Formula & Space group & System & Theory & Remark & Result \\
\hline
orthorhombic As2 Zr1 & Pnma, #62 & p-type conduction & r2SCAN + SOC & The undoped crystal's own electrons and holes change the coefficient by 10 μV/K or more up to 10²⁰ per cm³ at 300 K, up to 10²¹ at 600 K and up to 10²¹ at 900 K, and the second set's often at heavier doping and lower temperature too. Those values, of which some even have their sign reversed, hang on the overlap, and on giving electrons and holes the same relaxation time. r2SCAN can close a real gap. HSE06 gives these bands no gap & Seebeck coefficient at 900 K (doping 1e+18 per cm³) -11 μV/K; Seebeck coefficient at 900 K (doping 1e+20 per cm³) -7 μV/K \\
AgIn3Sb2Te2 & P-4m2 & holes & r2SCAN + SOC & The undoped crystal's own electrons and holes change the coefficient by 10 μV/K or more up to 10¹⁹ per cm³ at 300 K, up to 10¹⁹ at 600 K and up to 10²⁰ at 900 K, and the second set's often at heavier doping and lower temperature too. Those values, of which some even have their sign reversed, hang on the gap, and on giving electrons and holes the same relaxation time. r2SCAN usually makes a gap too narrow. HSE06 gives these bands a gap of 0.27 eV & Seebeck coefficient at 900 K (doping 1e+19 per cm³) 8 μV/K \\